orthorhombic SrCdGe (Pnma, #62) (r2SCAN-relaxed structure, b < a < c) was studied in HSE06 (remark: its Fermi surface is small, so slight doping could change this greatly), where its Fermi velocity averaged over the Fermi surface equals 3.80 ×10⁵ m/s.
Within r²SCAN + SOC, trigonal Li5In4 (P-3m1, #164) (geometry optimized at the r²SCAN level) is found to have a Fermi velocity averaged over the Fermi surface of 9.94 ×10⁵ m/s.